Simulation summary

Compound & Symmetry & expt. & Method & Result \\
\hline
NiMn$_3$ & P6$_3$/mmc, no. 194 & - & r2SCAN & density 7.16 g/cm³; energy above competing phases 23 meV/atom; cohesive energy 3.71 eV/atom; states at Fermi level 0.43 per eV per atom \\
InPd$_2$Te & P2$_1$/c, no. 14 & - & r2SCAN & density 9.01 g/cm³; energy above competing phases 9 meV/atom; cohesive energy 3.70 eV/atom; states at Fermi level 0.28 per eV per atom \\
MgCuAgSiTe$_4$ & I$\bar{4}$, no. 82 & - & r2SCAN+rVV10 & density 5.25 g/cm³; energy above competing phases 28 meV/atom; cohesive energy 3.30 eV/atom \\
Tl$_7$Te$_5$ & C2/m, no. 12 & - & r2SCAN & density 7.76 g/cm³; energy above competing phases 41 meV/atom; cohesive energy 2.45 eV/atom; states at Fermi level 0.40 per eV per atom \\
beta-yttrium sulfofluoride & - & density = 3.97 g/cm³ (hexagonal β, X-ray density) & r2SCAN+rVV10 & density 3.96 g/cm³; energy above competing phases 69 meV/atom; cohesive energy 6.10 eV/atom \\
V$_2$GaSc$_2$O$_8$ & C2/m, no. 12 & - & r2SCAN & density 4.59 g/cm³; cohesive energy 6.30 eV/atom \\
Nb$_4$Ti$_2$Ba$_7$O$_{21}$ & R$\bar{3}$m, no. 166 & - & r2SCAN & density 6.14 g/cm³; energy above competing phases 1 meV/atom; cohesive energy 6.47 eV/atom \\
Cr$_2$ZnTe$_4$ & Fd$\bar{3}$m, no. 227 & - & r2SCAN & density 6.09 g/cm³; energy above competing phases -4 meV/atom; cohesive energy 3.00 eV/atom; states at Fermi level 0.02 per eV per atom \\
BaSbSe$_2$F & P$\bar{1}$, no. 2 & - & r2SCAN+rVV10 & density 5.35 g/cm³; energy above competing phases -14 meV/atom; cohesive energy 4.20 eV/atom \\
Ba2ZnGe2OS6 & P-421m & density = 3.74 g/cm³ (tetragonal, directly measured density) & r2SCAN+rVV10 & density 3.89 g/cm³; energy above competing phases -9 meV/atom; cohesive energy 4.44 eV/atom \\
TbScTe & P4/nmm & - & PBEsol & density 7.57 g/cm³; energy above competing phases -30 meV/atom; states at Fermi level 0.69 per eV per atom \\
CuFeO3 & C2/m & - & r2SCAN+U & density 4.93 g/cm³; energy above competing phases 171 meV/atom \\
Bi$_2$PdCa & P4/nmm, no. 129 & - & r2SCAN+rVV10 & density 9.10 g/cm³; energy above competing phases 23 meV/atom; cohesive energy 3.54 eV/atom; states at Fermi level 0.43 per eV per atom \\
rock salt calcium monosulfide & - & density = 2.59 g/cm³ (oldhamite, cubic), cohesive energy = 4.85 eV per atom (rock-salt) & r2SCAN+rVV10 & density 2.62 g/cm³; energy above competing phases -400 meV/atom; cohesive energy 5.13 eV/atom \\
MnFeAs & P-62m & - & r2SCAN & density 7.26 g/cm³; energy above competing phases 91 meV/atom; cohesive energy 3.79 eV/atom; states at Fermi level 0.40 per eV per atom \\
HgNa$_2$SiTe$_4$ & I$\bar{4}$2m, no. 121 & - & r2SCAN & density 5.40 g/cm³; energy above competing phases 37 meV/atom; cohesive energy 2.57 eV/atom \\